ordered Hg0.5Zn0.5Se (space group I-42d, #122); r2SCAN+rVV10; theoretical direct band gap: 0.44 eV; theoretical Eg (with SOC): 0.36 eV
SrRuSbO6 (space group P312), at 300 K; r2SCAN; cubic-to-harmonic force ratio in percent at classical thermal displacements: 14; percentage of the inverse lifetime of heat-carrying phonons due to four-phonon collisions: 5; coherence contribution to lattice thermal conductivity in percent: 2
chalcopyrite MgSiN2 (space group I-42d), at 300 K; r2SCAN; frequency below which phonons contribute 50% of κL in 100 nm grains: 189 cm-1; frequency below which phonons contribute 90% of κL in 100 nm grains: 384 cm-1
CaMnO2 (space group Pmmn, #59), 300 K; r2SCAN+U; phononic part of the thermal conductivity for heat flow along the crystallographic a axis: 5.7 W/(m K); lattice contribution to the b-axis thermal conductivity: 4.5 W/(m K); κL along c: 3.9 W/(m K)
indium sulphide (space group Cc, #9); r2SCAN and r2SCAN+rVV10; maximum polar LO phonon wavenumber: 376 cm-1
Mg2HfO4 (space group Fd-3m, #227); r2SCAN; highest lattice vibrational frequency: 785 cm-1; first moment of the normalized phonon density of states: 378 cm-1; θD (from mean phonon frequency): 725 K; largest gap in the phonon spectrum: 55 cm-1; zero-point vibrational energy: 70.2 meV atom⁻¹; constant-volume specific heat (Cv, 298 K): 0.449 J/(g K)
w-boron nitride (space group P63mc, #186); r2SCAN; most intense Raman peak: 1023 cm-1; area percentage of the strongest Raman peak: 46; Raman efficiency of the strongest peak: 29 ×10⁻⁹ per cm per sr; Raman scattering efficiency dS/dΩ summed over all modes: 64 ×10⁻⁹ per cm per sr; directionally averaged high-frequency permittivity: 4.46 [experiment: BN (phase not stated): electronic permittivity = 4.5]
Ca6ZrO8 (space group Fm-3m), at 600 K; r2SCAN; Λ_median of heat-carrying phonons: 28 nm; median speed of heat-carrying phonons: 4.3 km/s; median lifetime of the phonons responsible for heat conduction: 5.0 ps